DFT results

Formula, Symmetry, System, Theory, Remark, EA [eV], experiment
monoclinic HfO2, P21/c, "(001) surface, 5.2 Å film", HSE06@PBE, -, 2.29, HfO2 (phase not stated): electron affinity = 2.5 eV
α-NaFeO2-type SrHfN2 (11-20) surface, -, film 6.6 angstroms in thickness, PW91, -, 1.07, -
GaAlP2 (11-20) surface, "P3m1, No. 156", film 3.8 angstroms in thickness, PBE+D3(BJ), -, 3.79, -
SrFI, "P4/nmm, No. 129", "isolated sheet, 1L nanosheet", PBE+D3, -, 2.12, -
2H-CuInO2, P63/mmc, "(11-20) surface, 5.0 Å film", r2SCAN+D3(BJ), -, 4.11, -
LiZnPS4, I-4, "(100) surface, 5.7 Å film", DFT-PBE, -, 3.36, -
tetragonal SrC2 (110) surface, -, film 5.8 angstroms in thickness, DFT-r2SCAN, -, 2.51, -
3C-SiC, F-43m, "(110) surface, 9.2 Å film, hydrogen-capped", DFT-PBE, -, 3.10, -
CSi2, Imma, "(110) surface, 6.4 Å film", DFT-PBEsol, -, 4.91, -
AlBNSb, P3m1, "(11-20) surface, 6.8 Å film", vdW-DF-cx, -, 4.15, -
AgInS2 (100) surface, "Pna21, No. 33", film 10.5 angstroms in thickness, DFT-r2SCAN, -, 4.71, -
BiTeI, -, "isolated sheet, at an in-plane biaxial strain of +0.75%", DFT-r2SCAN, doubtful, 4.24, -
tetradymite-type Bi2SeTe2, -, "isolated sheet, 1L nanosheet", RPBE+D3(BJ), -, 4.43, -
InGa2As3, Cmc21, "(110) surface, 12.0 Å film", DFT-PBE, -, 3.96, -
CuPt-ordered In2PAs (11-20) surface, -, film 8.4 angstroms in thickness, DFT-HSE06, -, 3.71, -
ZnTe, F-43m, "(110) surface, 19.3 Å film", PW91, -, 3.55, "ZnTe (cubic, F-43m): electron affinity = 3.5 eV"